compound; space group; system; theory; result
CuGa3P2Te2; P-4m2, no. 115; on the lattice of CuIn3P2Te2; r²SCAN; "average distance from each atom to its closest neighbor 2.596 Å; mean Ga-site bond distance (CN = 4) 2.613 Å"
ScNi6P4; P-6m2, no. 187; -; GGA-PBEsol; "frequency of the lowest Γ-point optical mode (negative values denote imaginary frequencies) 105.9 cm-1; basal-plane resistivity due to electron-phonon scattering at room temperature 38.91 μΩ·cm; c-axis electron-phonon resistivity at room temperature 22.52 μΩ·cm; dimensionless electron–phonon coupling λel-ph 0.281; electron mean free path (EMFP) at room temperature 5.676 nm"
Al2CO; P-4m2, no. 115; -; GGA-PBEsol; cell volume per atom 11.1 Å3/atom
LaY3In4O12; Pm, no. 6; -; SevenNet-0 (machine-learned potential); "isotropic shear modulus μ (Hill approximation) 50.91 GPa; E_VRH 136.1 GPa; highest Gamma-point phonon wavenumber of the calculated cell 582.7 cm-1; excess enthalpy over a mechanical mixture of Pnma LaInO3 and Pnma YInO3 4.885 meV per atom; Voigt-Reuss-Hill Poisson ratio ν_VRH 0.337; longitudinal wave velocity of the polycrystalline aggregate 5.678 km s⁻¹"
Ba2AgCuTe2F2; P-4m2; at 4 GPa; HSE; computed smallest direct gap 2.260 eV
LaPtAsO6; P312, no. 149; on the lattice of LaPtSbO6; HSE; computed smallest direct gap 3.825 eV
BaCrF6; R-3, no. 148; -; SevenNet-0 (machine-learned potential); bulk modulus 12 GPa
Cd4S2SeTe; I-42m, no. 121; -; PET-MAD-S 1.6 (machine-learned potential); "frequency of the lowest Γ-point optical mode (negative values denote imaginary frequencies) 45.61 cm-1; lattice thermal conductivity (κxx + κyy + κzz)/3 at room temperature 5.022 W m⁻¹ K⁻¹; lattice thermal conductivity perpendicular to the c axis at room temperature 5.233 W m⁻¹ K⁻¹; lattice thermal conductivity κL along c at room temperature 4.601 W m⁻¹ K⁻¹; κl,avg (300 K, no isotope scattering) 5.093 W m⁻¹ K⁻¹"
B7P2As3Sb2; R3m, no. 160; +3.6% biaxial strain in the (11-20) plane, other dimensions held; PET-MAD-S 1.6 (machine-learned potential); frequency of the lowest Γ-point optical mode (negative values denote imaginary frequencies) 62.36 cm-1
Al2AsSb; P3m1; -; TASK; orientationally averaged effective hole mass (harmonic average) 0.295 m₀
Hg7Se4Te3; R3m, no. 160; -; r²SCAN; formation enthalpy -0.08 eV atom⁻¹
Ga2AlSb3; I-4m2, no. 119; -; evGW0@r2SCAN; computed band gap 1.30 eV